crystal, symmetry, functional, mean distance from the Ca site to its 13 nearest neighbours [Å]
Ca-Mg-Hf-Co compound CaMg3Hf4Co6, Pm, DFT (r2SCAN), 2.958